Compound & Symmetry & Case & Method & Calculated band gap [eV] & experiment \\
\hline
tetragonal BaSe$_{2}$Te & P$\bar{4}$2$_{1}$m & - & GLLB-SC & 2.0 & - \\
CuNiO2 & Pmmm & 3 + 3 superlattice & HSE06 hybrid DFT & 0.0 & CuNiO2 (phase not stated): band gap 2.4 eV (sol-gel film on p-Si) \\